Task: estimate the PBEsol on HSE06 geometries result for Pd_Hf in m-HfO2 (charge +1, spin 1/2, about C1 symmetry, nucleus: Pd with 6 O at 1.94 to 2.11 Å, part of the defect, 2.01 Å from the atom with the most spin) (remark: transition-metal guests' couplings missed their lab check; the orbital term is left out, and may be large).
Answer: axial ¹⁰⁵Pd hyperfine coupling b (A∥ = a + 2b) 8.83 MHz

Task: estimate the RPBE on r2SCAN geometries result for the recoil ejection of Cu from the surface of clean Cu(100) surface after addition of 3.9 Cl/nm² (outward kick perpendicular to the surface on the Cu atom (8 Cu-Cu plus 1 Cu-Cl surface bonds, 1.69 Å below the top atom), 1.01 nm² supercell at 0 K) (remark: the same calculation in r2SCAN missed its lab check on differences between elements' cohesive energies).
Answer: frozen-atom removal energy (to take neutral Cu far away with every atom frozen) 3.21 eV

Q: What does harmonic transition-state theory on RPBE//rev-vdW-DF2 give for the reaction AlH3(N(CH3)3)* → AlH3* + N(CH3)3* on Ir(111) precovered with 2.5 Me-amd per nm² (1.61 nm² cell, Me-amd: N,N'-dimethylacetamidinate) (remark: the barrier may be too high, as the path starts above the reactants' lowest state; may be too fast, as any rise to the separated fragments isn't counted)?
A: The log10 of the reaction probability per collision from the gas (300 °C, if the layer doesn't block it) is -10.1.

Task: estimate the DFT-r2SCAN result for an O atom (bonded to 2 Ga and 1 Zn; 3.69 Å from the defect) at an O vacancy holding one H (charge -1; as H on metal; the missing O was bonded to 1 In, 1 Ga and 2 Zn; nearest metals Ga at 1.8 Å, Zn at 2.1 Å, In at 2.4 Å, Zn at 2.7 Å and Ga at 3.2 Å) in amorphous In-Ga-Zn oxide (In:Ga:Zn = 3:2:1) (remark: such values missed their lab check; a learned potential made the glass; it may ionize in a larger cell; metals trap two of the electrons, and in HSE06 such forms are almost never as stable as charge +1).
Answer: quadrupole coupling C_Q of ¹⁷O 5.43 MHz and field-gradient asymmetry η 0.40

Task: estimate the r2SCAN+rVV10 result for a polar o-phase (Pca21) ZrO2 (010) film with 6 layers of metal ions and vacuum on both sides (polar axis along c, 2×1 cell, no passivation, 2 Zr replaced by La with 1 vacant O site(s) per 54 Å² cell, dopants in the middle layers) (remark: not checked against measurements; the doped film is only metastable).
Answer: mean change on doping in the bond vectors of cation layer 1 (counted from the surface, mean of both faces) 0.08 Å, mean change on doping in the bond vectors of cation layer 2 (counted from the surface, mean of both faces) 0.25 Å and mean change on doping in the bond vectors of cation layer 3 (counted from the surface, mean of both faces) 0.38 Å

Q: What does r2SCAN on r2SCAN+rVV10 geometries give for a slab model of the monoclinic Hf0.5Zr0.5O2 (-111) surface (P21/c, free-standing, 6 cation layers) (Hf and Zr in alternate planes, bare, doped with 1 Ce for Hf per 44 Å² cell, dopants in the outermost cation layer) (remark: the same calculation in r2SCAN+rVV10 missed its lab check)?
A: The segregation energy from the film's middle (negative if favorable) is -1.097 eV per Ce.

Task: estimate the harmonic transition-state theory on RPBE//rev-vdW-DF2 result for the ALD surface step RuF5* + B* → RuF4* + BF* on Ru(0001) with 23.6 nm⁻² of preadsorbed B (cell cross-section 1.02 nm^2) (remark: the surface itself rearranges; the layer rearranges into a higher form than its reference, and a lower one may exist; an adsorbed state may be short-lived; it may split as it lands; the layer has a lower arrangement that the search missed; the search may have missed a lower arrangement of the layer; only an estimate, as no saddle converged; may be too fast, as any rise to the separated fragments isn't counted).
Answer: log10 of the forward rate constant in s⁻¹ (200 °C, per site at unit coverages) 13.0, log10 of the forward rate constant in s⁻¹ (300 °C, per site at unit coverages) 13.1 and log10 of the forward rate constant in s⁻¹ (400 °C, per site at unit coverages) 13.1

Task: estimate the DFT-HSE06 result for F_P in ordered Ga0.75Al0.25P (P-43m) (alloy with ordered site occupancies) (remark: a charge may not be stable).
Answer: lowest stable charge -2 e

Task: estimate the LC-ωPBE-D3(BJ)/SMD//B3LYP-D4 with no outer waters result for the aqueous conversion of [Sb(H2PO4)2(OH)(H2O)] (seesaw, singlet, ligand bound by 2 phosphoryl O, protonated at phosphoryl O ×4) to [Sb(H2PO4)2(OH)(H2O)2] (square pyramidal, singlet, ligand bound by 2 phosphoryl O, protonated at phosphoryl O ×4) (balanced by liquid water; ligand, in any protonation state: phosphate) (remark: not checked against measurements).
Answer: standard Gibbs energy change at 25 °C 3.2 kJ/mol

Task: estimate the G0W0@ωB97X-D3(BJ)//ωB97X-D3(BJ) result for gaseous Si(GeH3)(OMe)3 (name: (germyl)trimethoxysilane).
Answer: binding energy of occupied level 13 (counted from the highest, with levels of like energy grouped) 18.7 eV

Task: estimate the r2SCAN molecular dynamics result for the recoil ejection of Mg from the surface of initially bare MgO(100), then modified (O replaced by 2 F: 11.4 per nm²) (kick along the outward normal to the Mg atom, which has 5 Mg-F bonds to the surface and lies 0.45 Å below the highest atom, 1.41 nm² cell at 0 K, one trajectory after a recoil of 15.9 eV).
Answer: greatest force pulling the Mg back 6.01 eV/Å, rise of the Mg at the greatest force 1.88 Å, angle of its flight from the normal (as the Mg comes clear) 13 degrees, kinetic energy of its lateral motion (as the Mg comes clear) 0.07 eV, kinetic energy of the slab (as the Mg comes clear) 1.81 eV and largest displacement in the slab (as the Mg comes clear) 1.24 Å

Q: What does transition-state theory on r2SCAN+rVV10 give for the reaction Si-O + H2 → Si-H + H-O of one molecule with one Si-O bond in ZrSiO4 in non-crystalline form (for cleavage of one 1.67 Å bond chosen for its low final-state energy, with attack on Si bound to 4 O and the leaving O bridging 1 Si and 2 Zr at 98° and 105° to the cleaved bond) (remark: not checked against measurements; a learned potential made the glass; may be several orders of magnitude too high; the search is unsure in glasses with a metal; no tunnelling or back reaction)?
A: The log10 of the rate constant in s⁻¹ (once the molecule is beside the bond, 25 °C) is -19.1 and the log10 of the rate per bond in s⁻¹ (in equilibrium with the gas at 1 bar, 25 °C) is -23.8.